We ran r²SCAN on r²SCAN+rVV10 geometries on a free-standing (100) film of 8 cation layers cut from anatase (I41/amd) TiO2 (2×1 cell, with 2 × (O replaced by 2 Cl) on each face per 72 Å² cell) (remark: not checked against measurements) and found that its surface energy γ (mean of both faces, relative to the crystal and free HCl and H2O at 0 K) is 0.3 J m-2, its reaction energy ΔEr of the pristine film with HCl, releasing H₂O, per O replaced by 2 Cl (negative if favourable) is -1.116 eV and its magnitude of the vacuum-level offset between the two faces is 0.00 eV.

When a free-standing (100)-oriented film of polar orthorhombic HfO₂ (Pmn21, 8 cation layers thick) (indexed in a 3.4 × 5.1 × 3.8 Å basis, double-sided H₂O adsorption, 3 per side per 39 Å² cell) is calculated with r²SCAN on r²SCAN+rVV10 geometries (remark: the same calculation in r2SCAN+rVV10 missed its lab check), the surface energy γ (mean of both faces, relative to the crystal and free H2O at 0 K) is -0.1 J m-2 and the energy of adsorption on the initially bare film, per H₂O (negative when energetically favoured) is -1.675 eV.

We ran LDA on r²SCAN+rVV10 geometries on an unsupported (110) nanosheet of 2 cation layers taken from the Pbcn polymorph of GeO₂ (isostructural with α-PbO₂) (indexing cell: 4.3 × 5.3 × 4.8 Å, adsorbates: none) (remark: not checked against measurements) and found that its surface energy γ (mean of both faces) is 1.4 J m-2, its ΔE vs. bulk rutile (P42/mnm) is 808.0 meV per cation, its ΔE_bulk of the parent crystal vs. rutile (P42/mnm) is 91.3 meV per cation and its magnitude of the vacuum-level offset between the two faces is 0.00 eV.

When the (7 11 9) free surface of titanium nitride (TiN) (space group #225) (bulk-terminated steps on N-terminated (111) terraces, second most stable edge termination in PBEsol at chemical potentials midway between the elemental limits, lowest-coordinated atom N (CN = 2), stoichiometric) is calculated with RPBE on rescaled PBEsol geometries (remark: not checked against measurements; a single point with large forces left, so relaxing it would change the energy; may include a rearrangement that the flat terrace's cell can't make), the surface energy γ (chemical potentials midway between the pure elements' limits) is 3.1 J m-2.

When a free-standing (011) film of 12 cation layers cut from antipolar orthorhombic (Pbca) Hf0.5Zr0.5O2 (indexed on a 10.0 × 5.2 × 5.1 Å cell, Hf and Zr in alternate planes, bare) is calculated with r²SCAN on r²SCAN+rVV10 geometries (remark: not checked against measurements), the surface energy γ (mean of both faces) is 1.8 J m-2, the relative energy with the bulk monoclinic (P21/c) phase set to zero is 384.8 meV per cation, the parent bulk phase energy with the monoclinic (P21/c) bulk set to zero is 40.9 meV per cation and the magnitude of the vacuum-level offset between the two faces is 0.12 eV.

When the (597) surface of CoSi2 (fluorite structure, unreconstructed, terrace ending in a whole Si-Co-Si layer, vicinal to (111), lowest-energy edge termination in PBEsol at midway chemical potentials, whose least coordinated atom is Si with 5 neighbours, with 1 more Si atom per period than the crystal and its terraces would have) is calculated with DFT (PBEsol) (remark: not checked against measurements), the surface energy γ (chemical potentials midway between the pure elements' limits) is 1.9 J m-2.